revPBE run on ScB2 in Cmmm finished: N(E) within ~0.4 eV of EF = 0.290 states/eV per atom
DFT (PBEsol) run on Ga2Y in P6/mmm, neutral Ga-site vacancy (VGa), 24 atoms/cell finished: N(E) within ~0.4 eV of EF = 0.561 states/eV per atom
revPBE run on PdAu in R-3m, Ag substituting for Au, under +0.8% of biaxial strain in the (0001) plane ({111} on the underlying cubic axes), 1 in 16 (remark: doubtful) finished: N(E) within ~0.4 eV of EF = 0.612 states/eV per atom
DFT (PBE) run on bcc Fe in Im-3m finished: N(E) within ~0.4 eV of EF = 0.935 states/eV per atom, DOS spin polarization near EF = 30.68 %, maximum atom-resolved spin moment = 2.201 μB [observed: ordered moment 2.18 μB (for Fe, spin moment, 3d plus 4s, neutron diffraction)]
DFT (PBEsol) run on Co2YGe2 in I4/mmm, As-for-Ge substitution (AsGe), 1 out of 10 (remark: doubtful: the average over energy may be far from the value at the Fermi level itself, and can even change the other way) finished: N(E) within ~0.4 eV of EF = 0.706 states/eV per atom
WC run on SnAu in Cmcm, (11-20) biaxial strain, ε∥ = -1.5% finished: N(E) within ~0.4 eV of EF = 0.352 states/eV per atom
DFT (PBE) run on Ti2SeS in Imm2, Pb-for-Ti substitution (PbTi), 1 out of 16 finished: N(E) within ~0.4 eV of EF = 0.501 states/eV per atom
DFT (PBEsol) run on NiFe3AsP in Pmn2_1 finished: N(E) within ~0.4 eV of EF = 0.840 states/eV per atom, DOS spin polarization near EF = -45.88 %, maximum atom-resolved spin moment = 1.688 μB, E_mix (ref. Fe3NiP2 and Fe3NiAs2, both Pmn21) = 5.893 meV/atom
DFT (PBEsol) run on MnMg14Ca in Amm2, neutral C in an interstitial position (C_i), 32 atoms/cell finished: N(E) within ~0.4 eV of EF = 0.504 states/eV per atom, DOS spin polarization near EF = -11.95 %, maximum atom-resolved spin moment = 3.721 μB
DFT (PBE) run on Ta3B2 in P4/mbm, neutral Ta-site vacancy (VTa) (12-fold site), 30 atoms/cell finished: N(E) within ~0.4 eV of EF = 0.343 states/eV per atom
DFT (PBEsol) run on HfRe2 in P63/mmc finished: N(E) within ~0.4 eV of EF = 0.849 states/eV per atom
TPSS run on VNb2N3 in P-6m2, Ta-for-Nb substitution (Ta_Nb) (site 1 of 2), 25% Ta substitution finished: N(E) within ~0.4 eV of EF = 0.179 states/eV per atom
vdW-DF2 run on MnCaSi in P4/nmm, neutral Ca-site vacancy (VCa), 24 atoms/cell finished: N(E) within ~0.4 eV of EF = 0.773 states/eV per atom, DOS spin polarization near EF = -21.90 %, total magnetic moment per cell = 15.13 μB, maximum atom-resolved spin moment = 2.126 μB
r2SCAN+rVV10 run on SnTe2 in I4_1/amd finished: N(E) within ~0.4 eV of EF = 0.535 states/eV per atom
DFT (PBEsol) run on AlMg2B6 in Cmmm finished: N(E) within ~0.4 eV of EF = 0.154 states/eV per atom
r2SCAN+D3(BJ) run on Mo3ReS8 in Pmm2, As substituting for S (site 3 of 4), 12.5% As finished: N(E) within ~0.4 eV of EF = 0.013 states/eV per atom
DFT (PBEsol) run on La2Be3AsP3 in P-6m2 finished: N(E) within ~0.4 eV of EF = 0.219 states/eV per atom
DFT (r2SCAN) run on AlGaNP in Pmm2, Si-for-Ga substitution (SiGa), 1 out of 8 finished: N(E) within ~0.4 eV of EF = 0.057 states/eV per atom
DFT (LDA) run on Ga4In2AsSb5 in Pm, neutral Sb-site vacancy (VSb) (site 2 of 5), 24 atoms/cell finished: N(E) within ~0.4 eV of EF = 0.176 states/eV per atom
DFT (PBEsol) run on Cu3Se2 in Cmm2, Br-for-Se substitution (BrSe) (8-fold site), 1 out of 12 finished: N(E) within ~0.4 eV of EF = 0.439 states/eV per atom
DFT (r2SCAN) run on HfZrN2 in Pm finished: N(E) within ~0.4 eV of EF = 0.301 states/eV per atom
DFT (PBE) run on Ti4Pt3NiSi8 in Pm, neutral Si vacancy (next to 4 Pt and 2 Ti), 32-atom cell finished: N(E) within ~0.4 eV of EF = 0.618 states/eV per atom
GFN1-xTB (tight binding) run on Mo2WTaS8 in Pmm2 (remark: doubtful: it relaxed to a cell whose proportions differ from the given one's by over 8%) finished: N(E) within ~0.4 eV of EF = 0.369 states/eV per atom
DFT (r2SCAN) run on CuMg6Sb in Amm2, In-for-Mg substitution (InMg) (next to 10 Mg and 2 Sb), 2.08% In substitution finished: N(E) within ~0.4 eV of EF = 0.328 states/eV per atom